## In2RhBa8 (C2/m, #12)
r²SCAN results
second-order elastic constant C46: 0.8 GPa